{"compound": "GaRuV", "space_group": "No. 194", "method": "PET-OMat-S (machine-learned potential)", "remark": "without LO-TO splitting", "highest phonon wavenumber at q = 0 (without LO–TO splitting) [cm⁻¹]": 276}
{"compound": "GeO₈SiTi₂", "space_group": "No. 82", "method": "SevenNet-0 (machine-learned potential)", "remark": "without LO-TO splitting", "highest phonon wavenumber at q = 0 (without LO–TO splitting) [cm⁻¹]": 834}
{"compound": "Cs3VO4", "space_group": "Imm2", "method": "PET-MAD-S 1.6+D3(BJ) (machine-learned potential)", "remark": "without LO-TO splitting", "highest phonon wavenumber at q = 0 (without LO–TO splitting) [cm⁻¹]": 840}
{"compound": "S₂SeTeZn₄", "space_group": "No. 156", "method": "PET-MAD-S 1.6 (machine-learned potential)", "remark": "without LO-TO splitting", "highest phonon wavenumber at q = 0 (without LO–TO splitting) [cm⁻¹]": 334}